{"formula": "bare Pd(111) surface", "case": "surface Pd atom (bonded to H and 9 Pd; level with the adsorbate-free surface's top heavy atom; one of 3 alike) beside the adsorbed product of the step H2O → OH* + H* (H2O dissociates at a bond to H), θ = 0.95 nm⁻²", "xc": "r2SCAN+rVV10", "remark": "the product may have lower forms", "d(Pd–H) [Å]": 1.80, "minimum Pd–Pd bond length [Å]": 2.71, "longest Pd–Pd bond [Å]": 2.82}